MgCd3Te3Se (space group Pm) / r²SCAN / atomic volume 33 A^3/atom